PBEsol ΔSCF on HSE06 geometries gives an Al atom (bonded to 3 N at 1.92 to 1.93 Å; 0.0 Å from the defect's centre; 0.7 Å into the Al0.25Ga0.75N from the interface at the metal face (0001) of Al0.25Ga0.75N) at an Al dangling bond (backed by three N) (charge 0; spin moment 1 μB; 0.7 Å into the Al0.25Ga0.75N from the interface at the metal face (0001) of Al0.25Ga0.75N) in a stack of Si$_{3}$N$_{4}$/Al$_{0.25}$Ga$_{0.75}$N (polar faces) (remark: atoms' shifts narrowly missed their lab check; one small model of the interface; the frozen core made Al's shifts 12% off in test molecules) an initial-state Al 2p binding energy shift relative to the same atom in the defect-free structure of 0.51 eV and a final-state contribution to the Al 2p core-level shift relative to the same atom without the defect of -0.30 eV.